Task: estimate the r2SCAN+U result for cubic KUO3 (No. 221).
Answer: nearest neighbours (U–O) 2.15 Å and nearest neighbours (K–O) 3.05 Å

Task: estimate the r2SCAN+U result for monoclinic AgNiPd2O6 (No. 12).
Answer: nearest neighbours (Ni–O) 1.91 Å, nearest neighbours (Pd–O) 1.99 Å and nearest neighbours (Ag–O) 2.39 Å

Q: What does r2SCAN+U give for trigonal NiInGaF6 (No. 149)?
A: The nearest neighbours (Ga–F) is 1.90 Å, the nearest neighbours (Ni–F) is 2.01 Å and the nearest neighbours (In–F) is 2.75 Å.

Q: What does r2SCAN+rVV10 give for monoclinic Sb4Te3Se3 (No. 8)?
A: The nearest neighbours (Sb–Se) is 2.76 Å and the nearest neighbours (Sb–Te) is 2.97 Å.

Task: estimate the r2SCAN result for orthorhombic YBO2Se (No. 36).
Answer: nearest neighbours (B–O) 1.32 Å, nearest neighbours (Y–O) 2.29 Å and nearest neighbours (Y–Se) 2.82 Å

Task: estimate the r2SCAN result for monoclinic Fe6Al5Ge (No. 10).
Answer: nearest neighbours (Fe–Al) 2.57 Å and nearest neighbours (Fe–Ge) 2.58 Å

Task: estimate the r2SCAN result for VAs2 (C2/m).
Answer: nearest neighbours (As–As) 2.45 Å and nearest neighbours (V–As) 2.53 Å

Task: estimate the r2SCAN+U result for monoclinic KLiMnO2 (No. 12).
Answer: nearest neighbours (Li–O) 1.94 Å, nearest neighbours (Mn–O) 2.02 Å and nearest neighbours (K–O) 2.87 Å

Task: estimate the r2SCAN result for tetragonal KNa2BN2 (No. 139).
Answer: nearest neighbours (B–N) 1.34 Å, nearest neighbours (Na–N) 2.43 Å and nearest neighbours (K–B) 2.97 Å

Q: What does r2SCAN give for BaAl2SiS6 (P1)?
A: The nearest neighbours (Si–S) is 2.12 Å, the nearest neighbours (Al–S) is 2.22 Å and the nearest neighbours (Ba–S) is 3.43 Å.

Task: estimate the r2SCAN+rVV10 result for orthorhombic BaYAgSe2S (No. 63).
Answer: nearest neighbours (Ag–S) 2.54 Å, nearest neighbours (Ag–Se) 2.60 Å, nearest neighbours (Y–S) 2.80 Å and nearest neighbours (Ba–S) 3.15 Å

Task: estimate the r2SCAN+rVV10 result for monoclinic CuZn(OH)3Cl (No. 11).
Answer: nearest neighbours (O–H) 0.97 Å, nearest neighbours (Cu–O) 1.94 Å, nearest neighbours (Zn–O) 2.07 Å and nearest neighbours (H–Cl) 2.31 Å

Task: estimate the r2SCAN+U result for monoclinic V(BF4)F (No. 15).
Answer: nearest neighbours (B–F) 1.40 Å and nearest neighbours (V–F) 2.00 Å

Q: What does r2SCAN give for alpha-iron disilicide?
A: The nearest neighbours (Si–Si) is 2.34 Å and the nearest neighbours (Fe–Si) is 2.35 Å.

Q: What does r2SCAN give for Ag2MgGaF7 (Imma)?
A: The nearest neighbours (Ga–F) is 1.88 Å, the nearest neighbours (Mg–F) is 1.96 Å and the nearest neighbours (Ag–F) is 2.36 Å.

Task: estimate the r2SCAN+rVV10 result for InF (P4/nmm).
Answer: nearest neighbours (In–F) 2.41 Å

Q: What does r2SCAN+rVV10 give for defect chalcopyrite HgIn2Te4 (No. 82)?
A: The nearest neighbours (In–Te) is 2.80 Å and the nearest neighbours (Hg–Te) is 2.84 Å.

Task: estimate the r2SCAN result for monoclinic RbLiF2 (No. 15).
Answer: nearest neighbours (Li–F) 1.80 Å and nearest neighbours (Rb–F) 2.82 Å

Q: What does r2SCAN+U give for cubic Mn15O20Br6 (No. 225)?
A: The nearest neighbours (Mn–O) is 1.90 Å and the nearest neighbours (Mn–Br) is 2.83 Å.

Q: What does r2SCAN+rVV10 give for monoclinic Cu2HgSiTe2Se2 (No. 5)?
A: The nearest neighbours (Si–Se) is 2.31 Å, the nearest neighbours (Cu–Se) is 2.40 Å, the nearest neighbours (Si–Te) is 2.53 Å and the nearest neighbours (Hg–Se) is 2.72 Å.

Q: What does r2SCAN give for orthorhombic TbBS3 (No. 33)?
A: The nearest neighbours (B–S) is 1.80 Å and the nearest neighbours (Tb–S) is 2.78 Å.

Task: estimate the r2SCAN+U result for monoclinic Cu2NiO4 (No. 15).
Answer: nearest neighbours (Cu–O) 1.81 Å and nearest neighbours (Ni–O) 2.08 Å

Q: What does r2SCAN give for cubic CaCu3Pt4O12 (No. 204)?
A: The nearest neighbours (Cu–O) is 1.93 Å, the nearest neighbours (Pt–O) is 2.02 Å and the nearest neighbours (Ca–O) is 2.62 Å.

Task: estimate the r2SCAN+rVV10 result for Ag3TaSe2S2 (Cmm2).
Answer: nearest neighbours (Ta–S) 2.32 Å, nearest neighbours (Ta–Se) 2.48 Å and nearest neighbours (Ag–S) 2.51 Å